At the DFT (r2SCAN) level, a (11-20)-oriented zinc metal surface (space group No. 194) (Zn, 0.90 Å below the outermost atom, one surface of a 15.7 Å, 1×1 relaxed slab cut across a 1.30 Å interlayer gap) (remark: may depend on the slab's thickness) shows an outward displacement from the bulk site of 0.16 Å, a lateral displacement from the bulk site of 0.46 Å, a Bader charge of -0.01 e and a shortest Zn-Zn distance of 2.472 Å.
According to DFT (PBEsol), the close-packed ledges of alternating A and B character on the (0001) surface plane of cobalt metal (space group No. 194) (mean for Co atoms coordinated by 9 atoms within 2.92 Å, non-reconstructed (0 1 -1 10) vicinal with terraces of width 10.6 Å, averaged over the alternating pair of single-height steps) has an outward displacement from the bulk site (normal to the vicinal surface) of -0.04 Å, a mean change in its bond lengths from the bulk of -0.9 %, a centre of its occupied d states (relative to the Fermi level) of -2.04 eV and an atomic magnetic moment of 1.69 μB.